{"compound": "clean Ge(100)-p(2×2) with buckled dimers", "system": "Si atom (in Cl3Si; bonded to 3 Cl, and to Ge of the surface) of the adsorbed product of the step SiCl3* → SiCl2* + Cl* (earlier: Si2Cl6 dissociates at its bond to SiCl3; SiCl3 = trichlorosilyl), 0.78 nm⁻² coverage", "method": "PBEsol ΔSCF on r²SCAN+rVV10 geometries", "remark": "not checked against measurements; the product may have lower forms", "Si 2p3/2 core-level shift with respect to Si bound to 3 Cl and another Si in gaseous Si2Cl6 [eV]": -2.22}
{"compound": "GaN(10-10), with one OH on each top Ga and one H on each top N", "system": "Si atom (in C3H9Si; bonded to 3 C, and to O of the surface) of reacted SiMe3Cl (split into C3H10OSi (with OH from the slab, with no bond to the surface) and Cl (on Ga)), coverage 1.01 per nm²", "method": "r²SCAN ΔSCF on r²SCAN+rVV10 geometries", "remark": "not checked against measurements; other products may be lower", "Si 2p3/2 binding energy shift relative to Si bonded to 3 C and one Cl in gas-phase SiMe3Cl [eV]": -1.61, "initial-state part of the Si 2p3/2 shift relative to Si bonded to 3 C and Cl in gaseous SiMe3Cl [eV]": -0.78, "screening contribution to the Si 2p3/2 binding-energy shift relative to Si bonded to 3 C and Cl in chlorotrimethylsilane vapour [eV]": -0.83}
{"compound": "H-terminated Si0.5Ge0.5(100)-(2×1) (one H per dimer atom)", "system": "Si atom (in Cl5Si2; bonded to 3 Cl and Si) of the adsorbed product of the step Si-H* + Si2Cl6 → Si-Si(SiCl3)Cl2* + HCl (SiCl3 = trichlorosilyl), 0.82 nm⁻² coverage", "method": "r²SCAN ΔSCF on r²SCAN+rVV10 geometries", "remark": "not checked against measurements; one random arrangement of the alloy; the product may have lower forms", "Si 2p3/2 core-level shift with respect to Si bound to 3 Cl and another Si in gaseous Si2Cl6 [eV]": -1.76, "initial-state contribution to the Si 2p3/2 core-level shift relative to Si bonded to 3 Cl and Si in gas-phase Si2Cl6 [eV]": -0.39, "Si 2p3/2 final-state shift vs. Si with 3 Cl and one Si as nearest neighbors in Si2Cl6 vapor [eV]": -1.37}
{"compound": "clean Ta(110)", "system": "Si atom (in C3H9Si; bonded to 3 C, and to 3 Ta of the surface) of reacted SiHMe3 (split into C3H9Si (on Ta) and H (on Ta)), 0.81 nm⁻² coverage", "method": "r²SCAN ΔSCF on r²SCAN+rVV10 geometries", "remark": "not checked against measurements; other products may be lower", "core-level Si 2p3/2 binding-energy shift (relative to Si bonded to H and 3 C in gaseous SiHMe3, after adding the adsorbate-free surface's work function) [eV]": -1.29, "initial-state part of the Si 2p3/2 shift (relative to Si bonded to H and 3 C in gaseous SiHMe3, after adding the adsorbate-free surface's work function) [eV]": 1.59, "final-state (screening) part of the Si 2p3/2 shift (relative to Si bonded to H and 3 C in gaseous SiHMe3, after adding the adsorbate-free surface's work function) [eV]": -2.88}
{"compound": "clean (10-10) surface of β-Si3N4", "system": "Si atom (bonded to 4 Cl) of intact adsorbed SiCl4, 0.76 nm⁻² coverage", "method": "HSE06 ΔSCF on r²SCAN+rVV10 geometries", "remark": "not checked against measurements; at best metastable, as a reacted form is lower; less sure, as electrons probably drifted into a level that the hole pulls down", "ΔE_B(Si 2p3/2) relative to Si bound to 4 Cl in SiCl4(g) [eV]": 0.06}
{"compound": "Mo(110), with half a layer of O in threefold hollows (2×1)", "system": "Si atom (in C8H21N2Si; bonded to H and 2 N, and to O of the surface) of reacted SiH2(NHtBu)2 (split into C8H21N2Si (on O) and H (on Mo)), coverage 0.55 per nm²", "method": "r²SCAN ΔSCF on r²SCAN+rVV10 geometries", "remark": "not checked against measurements; other products may be lower", "core-level Si 2p3/2 binding-energy shift (relative to Si bonded to 2 H and 2 N in gaseous SiH2(NHtBu)2, after adding the adsorbate-free surface's work function) [eV]": 0.57, "initial-state part of the Si 2p3/2 shift (relative to Si bonded to 2 H and 2 N in gaseous SiH2(NHtBu)2, after adding the adsorbate-free surface's work function) [eV]": 2.36, "final-state (screening) part of the Si 2p3/2 shift (relative to Si bonded to 2 H and 2 N in gaseous SiH2(NHtBu)2, after adding the adsorbate-free surface's work function) [eV]": -1.79}
{"compound": "hydroxylated (-111) face of monoclinic-phase ZrO2 bearing 4.5 bridging OH groups per square nanometer", "system": "Si atom (bonded to 3 H and Si) of intact adsorbed Si2H6, 0.75 nm⁻² coverage", "method": "PBEsol ΔSCF on r²SCAN+rVV10 geometries", "remark": "not checked against measurements; a bond of the surface opens", "Si 2p3/2 core-level shift with respect to Si bound to 3 H and another Si in gaseous Si2H6 [eV]": -2.35}
{"compound": "fluorinated monoclinic HfO2(-111) surface (18.3 F/nm²)", "system": "Si atom (bonded to 3 H and N) of intact adsorbed SiH3(NiPr2), 0.76 nm⁻² coverage", "method": "r²SCAN ΔSCF on r²SCAN+rVV10 geometries", "remark": "not checked against measurements; the surface is metastable, as it has a lower form; a bond of the surface opens", "Si 2p3/2 BE shift from the gas-phase SiH3(NiPr2) value for Si with bonds to 3 H and N [eV]": 0.42, "initial-state Si 2p3/2 core-level binding-energy shift (reference: Si bonded to 3 H and N in gaseous SiH3(NiPr2)) [eV]": 1.60, "ΔE_FS for Si 2p3/2 relative to Si bonded to 3 H and N in gaseous SiH3(NiPr2) [eV]": -1.18}
{"compound": "clean Pt(111)", "system": "Si atom (in Cl2Si; bonded to 2 Cl, and to 3 Pt of the surface) of reacted Si2Cl6 (split into Cl3Si (on Pt), Cl2Si (on Pt) and Cl (on Pt)), 0.94 nm⁻² coverage", "method": "RPBE ΔSCF on r²SCAN+rVV10 geometries", "remark": "not checked against measurements; other products may be lower", "Si 2p3/2 binding energy shift with respect to Si bound to 3 Cl and another Si in gaseous Si2Cl6 (adsorbate-free surface's work function added) [eV]": -2.73}
{"compound": "hydroxylated (0001) slab of hexagonal La2O3 (OH coverage: 10.0 nm⁻²)", "system": "Si atom (in SiH2; bonded to 2 H, and to 2 O of the surface) of reacted SiH2Cl2 (split into SiH2 (on O) and 2 × Cl (on La)), 0.83 nm⁻² coverage", "method": "PBEsol ΔSCF on r²SCAN+rVV10 geometries", "remark": "not checked against measurements; one of several forms of this termination; the surface is metastable, as it has a lower form; other products may be lower; a little less sure, as it converged slowly", "Si 2p3/2 core-level shift relative to Si bonded to 2 H and 2 Cl in gas-phase SiH2Cl2 [eV]": -2.66}
{"compound": "bare anatase TiO2(101)", "system": "Si atom (bonded to H and 3 C) of intact adsorbed SiHMe3, coverage 0.86 per nm²", "method": "PBEsol ΔSCF on r²SCAN+rVV10 geometries", "remark": "not checked against measurements", "core-level Si 2p3/2 binding-energy shift (relative to Si bonded to H and 3 C in gaseous SiHMe3) [eV]": -0.21}
{"compound": "hydroxylated α-Al2O3 (0001) facet with bridge-bonded OH at a surface concentration of 15.3/nm²", "system": "Si atom (in Cl2Si; bonded to 2 Cl, and to 3 O of the surface) of the adsorbed product of the step O-H* + O-SiCl3* → (O)2SiCl2* + HCl (earlier: SiCl4 binds at O-H and loses Cl as HCl), 0.73 nm⁻² coverage", "method": "r²SCAN ΔSCF on r²SCAN+rVV10 geometries", "remark": "not checked against measurements; the product may have lower forms", "ΔE_B(Si 2p3/2) relative to Si bound to 4 Cl in SiCl4(g) [eV]": -3.24, "initial-state part of BE(Si 2p3/2) − BE(2p3/2 of Si bonded to 4 Cl in SiCl4 gas) [eV]": -2.36, "final-state contribution to the Si 2p3/2 core-level shift relative to Si bonded to 4 Cl in gas-phase SiCl4 [eV]": -0.88}